First-principles data

SrMg5S6 (C2/m, no. 12) by PET-OMAD-S (machine-learned potential) → shear modulus (Hill average) 45.06 GPa, Young's modulus (Hill average) 110.9 GPa, highest zone-centre vibration of the computed cell 352.0 cm⁻¹, Poisson's ratio (Hill average) 0.230, longitudinal speed of sound in a polycrystal 6.614 km/s, transverse speed of sound in a polycrystal 3.915 km/s
ordered Cd0.6Zn0.4S0.6Te0.4 (I-4m2, no. 119) by Stillinger-Weber (force field) → shear modulus (Hill average) 31.30 GPa, Young's modulus (Hill average) 80.82 GPa, elastic constant C11 109.3 GPa, elastic constant C12 37.63 GPa, elastic constant C13 48.15 GPa, elastic constant C33 94.39 GPa
Sr2NF (Fd-3m, no. 227) by DFT (PBEsol) → shear modulus (Hill average) 37.98 GPa, Young's modulus (Hill average) 94.58 GPa, elastic constant C11 107.9 GPa, elastic constant C12 38.78 GPa, elastic constant C44 40.47 GPa
Rb3K2CuP2 (R-3m, no. 166) by hybrid DFT (HSE06) → shear modulus (Hill average) 9.15 GPa, Young's modulus (Hill average) 23.77 GPa, elastic constant C11 36.66 GPa, elastic constant C12 14.55 GPa, elastic constant C13 5.96 GPa, elastic constant C33 51.09 GPa